Simulation summary

According to PBEsol, the (11-20) surface of BaAgBi (P63/mmc) (film thickness 7.4 Å) has a surface energy of 0.7 J/m2.
At the HSE06 level, the (110) surface of In6GaBi2 (C2/m) (film thickness 9.3 Å) (remark: doubtful: it includes the strain energy of another functional's geometry) shows a surface energy of 0.3 J/m2.
At the HSE06 level, the (100) surface of TiCu8 (I4/mmm) (film thickness 7.7 Å) (remark: doubtful: it includes the strain energy of another functional's geometry) shows a surface energy of 1.5 J/m2.
According to vdW-DF3-opt2, the (001) surface of V11Mo (Immm) (6.3 Å film) (remark: doubtful: it includes the strain energy of another functional's geometry) has a surface energy of 2.8 J/m2.
According to MS0, the (001) surface of Ti3MoIr (Cmcm) (film thickness 6.6 Å) (remark: doubtful: it includes the strain energy of another functional's geometry) has a surface energy of 2.5 J/m2.
According to PBEsol, the (100) surface of CaCo2P2 (P4/nmm) (film thickness 11.5 Å) has a surface energy of 1.3 J/m2.
At the r2SCAN level, the (101) surface of VIr3In2 (P4/mmm) (film thickness 5.6 Å) (remark: doubtful: it includes the strain energy of another functional's geometry) shows a surface energy of 1.8 J/m2.
At the LDA level, the (11-20) surface of ZrCo2P2 (P-3m1) (film thickness 7.3 Å) (remark: doubtful: it includes the strain energy of another functional's geometry) shows a surface energy of 2.3 J/m2.
At the PBEsol level, the (11-20) surface of MgCdS2 (R3m) (film thickness 4.1 Å) shows a surface energy of 0.5 J/m2.
According to HISS+SOC, the (110) surface of half-Heusler TiIrAs (film thickness 8.3 Å) (remark: doubtful: it includes the strain energy of another functional's geometry) has a surface energy of 2.0 J/m2.
According to r2SCAN, the (001) surface of BaAg4Zn4 (I4/m) (9.1 Å film) has a surface energy of 0.9 J/m2.
According to HSE06, the (10-10) surface of Zr2Ni4ZnAl (P-3m1) (3.5 Å film) (remark: doubtful: it includes the strain energy of another functional's geometry) has a surface energy of 2.4 J/m2.
At the PBEsol level, the (111) surface of L12 USn3 (film thickness 7.9 Å) (remark: not the ground state; doubtful) shows a surface energy of 0.8 J/m2.
According to PBEsol, the (10-10) surface of Sc2Co3Ga (P63/mmc) (film thickness 8.6 Å) has a surface energy of 2.2 J/m2.
According to PBEsol, the (100) surface of Mg4Zr5 (I4/mmm) (film thickness 18.8 Å) has a surface energy of 1.6 J/m2.
According to PBEsol, the (111) surface of SmTl3 (Pm-3m) (film thickness 5.5 Å) has a surface energy of 0.6 J/m2.
At the HSEsol level, the (110) surface of RuPdGa2 (P4/mmm) (film thickness 6.5 Å) (remark: doubtful: it includes the strain energy of another functional's geometry) shows a surface energy of 1.8 J/m2.
According to BEEF-vdW, the (110) surface of Pt4Ni (I4/m) (film thickness 8.6 Å) (remark: doubtful: it includes the strain energy of another functional's geometry) has a surface energy of 2.0 J/m2.
According to HSE06, the (110) surface of thortveitite-type dicobalt diphosphate (film thickness 5.0 Å) (remark: doubtful: the cell's symmetry or starting geometry may have kept it from a lower structure) has a surface energy of 0.5 J/m2.
According to MACE-MPA-0 (machine-learned potential), the (100) surface of BaMg2Si2 (I4/mmm) (film thickness 9.2 Å) has a surface energy of 0.8 J/m2.
At the HSE03 level, the (100) surface of Ti3Ag (P4/nmm) (film thickness 7.2 Å) (remark: doubtful: it includes the strain energy of another functional's geometry) shows a surface energy of 1.8 J/m2.
According to r2SCAN+SOC, the (101) surface of Ba5CaMg4 (P4/mmm) (film thickness 16.7 Å) (remark: doubtful: it includes the strain energy of another functional's geometry) has a surface energy of 0.5 J/m2.
At the r2SCAN level, the (010) surface of barium silicide (C2/m) (film thickness 10.4 Å) shows a surface energy of 0.7 J/m2.
At the PBEsol level, the (10-10) surface of Ta4Nb5 (P-3m1) (film thickness 16.1 Å) shows a surface energy of 2.7 J/m2.
According to HSE06, the (11-20) surface of Pb2CdTe3 (P-3m1) (film thickness 11.1 Å) has a surface energy of 0.3 J/m2.
According to PBEsol, the (010) surface of Ag2Cr2SiS6 (C2/m) (film thickness 15.4 Å) (remark: not the ground state) has a surface energy of 0.7 J/m2.
At the PBEsol level, the (110) surface of magnesium tin nitride (I-42d) (film thickness 5.1 Å) shows a surface energy of 1.8 J/m2.
According to SevenNet-l3i5 (machine-learned potential), the (100) surface of Au8Sb (I4/mmm) (film thickness 8.9 Å) has a surface energy of 0.7 J/m2.
At the LDA level, the (10-10) surface of NiZn2Al6 (P-62m) (6.0 Å film) (remark: doubtful: it includes the strain energy of another functional's geometry) shows a surface energy of 1.3 J/m2.
At the PBEsol level, the (11-20) surface of NiAgCu2In2 (P3m1) (film thickness 6.6 Å) (remark: doubtful: the cell's symmetry or starting geometry may have kept it from a lower structure) shows a surface energy of 1.1 J/m2.
At the WC level, the (110) surface of Zr3Mn2Zn (P4/mmm) (film thickness 9.0 Å) (remark: doubtful: it includes the strain energy of another functional's geometry) shows a surface energy of 2.1 J/m2.
According to PBEsol, the (110) surface of Sc3CP (Cmcm) (film thickness 10.0 Å) has a surface energy of 1.9 J/m2.